Within DFT-r2SCAN, Cr3TaS8 (R-3m) is found to have a bulk elastic modulus of 51 GPa.
Cu2NiF5 (Cmcm) was studied in r2SCAN+U, where its bulk elastic modulus equals 76 GPa.
Cs₄CdSb₂Cl₁₂ (R3̄m) was studied in r2SCAN+rVV10, where its bulk elastic modulus equals 19 GPa.
Within DFT-r2SCAN, BaGe (Cmcm) is found to have a bulk elastic modulus of 32 GPa.